Simulation summary

Task: estimate the DFT (r2SCAN) result for Au5Ga2Sn2 intermetallic in P-1, no. 2.
Answer: ΔHf -0.1 eV/atom

Q: What does DFT (r2SCAN) give for the indium aluminum nitride InAl2N3 in Imm2, no. 44?
A: The ΔHf is -1.1 eV/atom.

Task: estimate the PET-OMAD-S (machine-learned potential) result for KTiS2 in R3m.
Answer: ΔHf -1.4 eV/atom

Task: estimate the MACE-MPA-0 (machine-learned potential) result for Ti2WGa2 intermetallic in P4/mbm, no. 127.
Answer: ΔHf -0.3 eV/atom

Q: What does hybrid DFT (HSE06) give for In6AlGa3P4As6 in Pm, no. 6?
A: The ΔHf is -0.4 eV/atom.

Task: estimate the vdW-DF-C09 result for WPtNi intermetallic in I4mm, no. 107 (remark: doubtful: it includes the strain energy of another functional's geometry).
Answer: ΔHf -0.2 eV/atom

Task: estimate the optPBE-vdW result for RuFeCoGa intermetallic in F-43m, no. 216.
Answer: ΔHf -0.1 eV/atom

Q: What does PET-OMat-S (machine-learned potential) give for KAlSeS in C2, no. 5?
A: The ΔHf is -1.2 eV/atom.

Q: What does DFT (PBEsol) give for γ-zirconium monohydride?
A: The ΔHf is -0.5 eV/atom.

Task: estimate the MACE-MPA-0+D3(BJ) (machine-learned potential) result for HfSnPtS2Se4 in Cm, no. 8.
Answer: ΔHf -0.7 eV/atom

Q: What does DFT-LDA give for Ir2Cu3Al3 intermetallic in P3m1, no. 156 (remark: doubtful: it includes the strain energy of another functional's geometry)?
A: The ΔHf is -0.3 eV/atom.

Task: estimate the MACE-MPA-0 (machine-learned potential) result for Co4Cu in R-3m.
Answer: ΔHf 0.0 eV/atom